Calculated properties

Within a fit to the RPA's screening (on r²SCAN's bands), ZnMgLi2As2 (space group P-4m2) is found to have a range-separation parameter of 1.17 Å⁻¹. Ti4GeN3 (space group P63/mmc) was studied in r²SCAN+rVV10, where its E_form equals -1.69 eV/atom. SnRuMn (space group P21/m) was studied in r²SCAN, where its maximum magnetic moment on an individual atom equals 3.90 μB, its volume magnetization μ0M equals 0.00 T, its modulus of the electron spin polarization P(EF) equals 0.00 % and its energy advantage of parallel spin alignment over the best alternative arrangement equals -81 meV per magnetic atom. Sb2As4Te3 (space group P-3m1) was studied in r²SCAN+D4, where its computed Eg equals 0.00 eV.